DFT results

compound, system, method, remark, result
single-layer WSi2N4 supported on Pb(111), -, r2SCAN+rVV10 with HSE06 band edges, "this method failed a lab check: a barrier's change between two contacts, against spectra", Schottky barrier to the conduction band 0.648 eV; Schottky barrier to the valence band 2.046 eV
Cr(110) on NaF(110) (rock salt structure), -, r2SCAN+rVV10 with HSE06 band edges, -, Schottky barrier to the conduction band 2.42 eV
interstitial chlorine at the interface of Si0.5Ge0.5 grown on (110)-oriented silicon, 1.19 × 10¹⁴ atoms per square centimeter, r2SCAN meta-GGA, the alloy is an ordered stand-in, dopant segregation energy (interface minus Si bulk) -0.19 eV; impurity segregation energy (interface minus bulk Si0.5Ge0.5) 0.02 eV; transfer energy from bulk Si to bulk Si0.5Ge0.5 -0.21 eV
single-layer MoSSe (S side down) supported on TaC(100), -, r2SCAN+rVV10, -, rigid work of separation 0.731 J/m2; interfacial separation d_int 2.941 Å; WF of the contact 3.639 eV; vacuum level with the sheet relative to that without it 0.237 eV
single-layer phosphorene supported on Sc(0001), -, r2SCAN+rVV10 with HSE06 band edges, "the sheet didn't stay whole; this method failed a lab check: a barrier's change between two contacts, against spectra", Schottky barrier to the conduction band 0.636 eV; Schottky barrier to the valence band 0.881 eV
P-421m BaS3(001) on Pnna GeAsSe(001), -, r2SCAN+rVV10 with HSE06 band edges, -, valence band offset Ev(BaS3) − Ev(GeAsSe) -0.03 eV; conduction band offset Ec(BaS3) − Ec(GeAsSe) 0.15 eV
Dy(10-10) contact on TlAlF4(001), -, r2SCAN+rVV10 with HSE06 band edges, this method failed a lab check: a barrier's change between two metals on one substrate; 4f levels left out, Schottky barrier to the conduction band 0.41 eV; Schottky barrier to the valence band 4.86 eV
Au(001) on Sc2O3(110) (bixbyite structure), -, r2SCAN+rVV10, -, equilibrium interface separation deq 2.19 Å
SrBi2Ta2O9(100)/SrHfO3(010) heterointerface, -, r2SCAN+rVV10 with HSE06 band edges, -, valence band offset Ev(SrBi2Ta2O9) − Ev(SrHfO3) 0.35 eV; conduction band offset Ec(SrBi2Ta2O9) − Ec(SrHfO3) -1.65 eV
a-Zr0.8Al0.2O1.9/Ge insulator-semiconductor interface, -, r2SCAN meta-GGA, a learned potential made the glass; this method failed its lab check, density ρ of the insulating film 4.822 g/cm³; electronic dielectric constant of the gate insulator 4.134
2D heterostructure PtS2/Mo0.5W0.5Te2, -, r2SCAN+rVV10 with HSE06 band edges, -, conduction band offset Ec(PtS2) − Ec(Mo0.5W0.5Te2) -0.535 eV
cubic GaN(100) grown on LiF(100), -, r2SCAN+rVV10, -, separation work 1.08 J/m2; shortest interatomic distance across the interface 1.93 Å; interface dipole Δ 1.52 eV